First-principles data

Within HSE06 hybrid DFT, the (010) facet of NdP5 [P2_1/m, no. 11] (NdP termination above P, from the bulk band edges) (remark: 4f levels left out) is found to have an electron affinity of 3.94 eV.
The (011) facet of AuCuF4 [P-1, no. 2] (half a layer of Cu termination above F, from the bulk band edges) was studied in HSE06 hybrid DFT, where its electron affinity equals 6.27 eV.